According to PBEsol, As substituting for Te (site 2 of 3) in Cd2ZnTe3 (space group Cc) (1 in 18) (remark: doubtful) has an energy of substitution of 1.29 eV.
At the LDA level, selenium on the arsenic site (next to 3 Al and 1 In) in In$_5$Al$_3$As$_2$Sb$_6$ (space group Pm, No. 6) (1 in 4) (remark: doubtful) shows an energy of substitution of -0.03 eV.